2H-MoSe2 (P63/mmc), interstitial Na | HSE06 hybrid DFT (remark: a lower state may be missing; this method missed its lab check) | highest stable charge 1 e | lowest stable charge 0.00 e
2H-Se₂W, substitutional Mg impurity at the W site (MgW) | r2SCAN+rVV10 with HSE06 band edges | highest stable charge 0.00 e | lowest stable charge -2 e
cubic O₃Sc₂ (Ia3̄, No. 206), substitutional W impurity at the Sc site (WSc), Wyckoff 8a site, 6-fold coordinated by O, mean neighbour distance 2.12 Å | r2SCAN with HSE06 band edges | highest stable charge 3 e | lowest stable charge -1 e
HfSiO4 (I41/amd), La on Si's site | HSE06 hybrid DFT (remark: not checked against measurements) | highest stable charge 3 e | lowest stable charge -1 e
polar orthorhombic O₂Zr, substitutional W impurity at the Zr site (WZr) | HSE06 hybrid DFT (remark: a further charge may be stable) | highest stable charge 2 e
C-type O₃Y₂, substitutional Sr impurity at the Y site (SrY), Wyckoff 8a site, 6-fold coordinated by O, mean neighbour distance 2.28 Å | HSE06 hybrid DFT (remark: a lower state may be missing; the carriers may be the host's own; a charge may not be stable; a further charge may be stable; not checked against measurements) | highest stable charge 1 e
Pb substituting for In in free-standing monolayer InSe | dielectric-dependent range-separated hybrid r2SCAN | highest stable charge 1 e | lowest stable charge -1 e
2H-MoS₂, substitutional Cr impurity at the Mo site (CrMo) | DD-RSH-CAM (remark: this method missed its lab check) | highest stable charge 0.00 e | lowest stable charge -1 e
Si-I, interstitial Ta (Taᵢ) | HSE06 hybrid DFT (remark: a lower state may be missing; this method missed its lab check) | highest stable charge 2 e | lowest stable charge -1 e
rhombohedral GaInO₄Zn (R3m, No. 160), substitutional Li impurity at the Ga site (LiGa) | DD-RSH-CAM (remark: the carriers may be the host's own; a charge may not be stable) | highest stable charge 2 e
cubic CaF₂ (Fm3̄m, No. 225), substitutional W impurity at the Ca site (WCa) | r2SCAN with HSE06 band edges (remark: a further charge may be stable; the carriers may be the host's own; a charge may not be stable) | highest stable charge 4 e
beta-Ga₂O₃ (C2/m, No. 12), substitutional N impurity at the O site (NO), 4i Wyckoff site, 3 Ga neighbours, mean distance 1.87 Å | DD-RSH-CAM (remark: this method missed its lab check) | highest stable charge 1 e | lowest stable charge -1 e
anatase (O₂Ti), interstitial Ru (Ruᵢ) | HSE06 hybrid DFT (remark: a lower state may be missing; a further charge may be stable; the guest may have taken a host atom's site; this method missed its lab check) | highest stable charge 6 e
low quartz (O₂Si), substitutional Al impurity at the Si site (AlSi) | HSE06 hybrid DFT (remark: a lower state may be missing; a further charge may be stable; not checked against measurements) | highest stable charge 1 e | lowest stable charge -1 e
monoclinic HfO₂, substitutional Na impurity at the Hf site (NaHf) | DD-RSH-CAM | highest stable charge 1 e | lowest stable charge -3 e
beta-N₄Si₃ (P6₃/m, No. 176), substitutional In impurity at the Si site (InSi) | HSE06 hybrid DFT (remark: a lower state may be missing; a further charge may be stable; not checked against measurements) | highest stable charge 0.00 e